First-principles data

[rev-vdW-DF2] c-[C(CC)CCHCCHCH]* + O* → c-[C(CC)CCCCHCH]* + OH* on Ru(10-11): breaking C-H bond distance at the TS = 1.45 Å, r(H···O) of the newly forming bond in the transition structure = 1.18 Å, magnitude of the imaginary frequency at the transition state in the rigid-slab approximation = 1296 cm^-1, net Bader charge of the adsorbate at the transition state = -2.07 e, zero-point energy contribution to the forward activation barrier = -0.13 eV
[rev-vdW-DF2] reaction CH3CHC(C)O* + O* → CH2CHC(C)O* + OH* on the Mo(321) surface: breaking C-H bond distance at the TS = 1.38 Å, r(H···O) of the newly forming bond in the transition structure = 1.25 Å, magnitude of the imaginary frequency at the transition state in the rigid-slab approximation = 1386 cm^-1, net Bader charge of the adsorbate at the transition state = -2.26 e, zero-point energy contribution to the forward activation barrier = -0.10 eV